Calculated properties

formula  space group  method  result
AuRhSnS3  Cmcm, orthorhombic  r2SCAN  ε2 at 0.5 eV excluding the intraband (Drude) term 19; ε2 at 0.75 eV excluding the intraband (Drude) term 11; ε2 at 1 eV excluding the intraband (Drude) term 9.0; ε2 at 1.25 eV excluding the intraband (Drude) term 11; ε2 at 1.5 eV excluding the intraband (Drude) term 15; ε2 at 2 eV excluding the intraband (Drude) term 14
Hf2ZnGe  P2_1/m, monoclinic  r2SCAN  ε2 at 0.5 eV excluding the intraband (Drude) term 29; ε2 at 0.75 eV excluding the intraband (Drude) term 24; ε2 at 1 eV excluding the intraband (Drude) term 20; ε2 at 1.25 eV excluding the intraband (Drude) term 19; ε2 at 1.5 eV excluding the intraband (Drude) term 15; ε2 at 2 eV excluding the intraband (Drude) term 14
LaSc  P4/mmm, tetragonal  r2SCAN  ε2 at 3 eV excluding the intraband (Drude) term 16; ε2 at 5 eV excluding the intraband (Drude) term 4.1
CaLaZn10  Pmmm, orthorhombic  r2SCAN  ε2 at 0.5 eV excluding the intraband (Drude) term 89; ε2 at 0.75 eV excluding the intraband (Drude) term 46; ε2 at 1 eV excluding the intraband (Drude) term 27; ε2 at 1.25 eV excluding the intraband (Drude) term 24; ε2 at 1.5 eV excluding the intraband (Drude) term 28; ε2 at 2 eV excluding the intraband (Drude) term 25